the gas-phase oxidative addition Ru(C6H6) + SiH4 → RuH(C6H6)(SiH3) was studied in ωB97M-V on a saddle from the learned potential OrbMol-v2 (remark: not checked against measurements; DFT didn't confirm this saddle), where its electronic energy of the singlet transition state relative to the separated reactants equals 31.6 kJ mol⁻¹.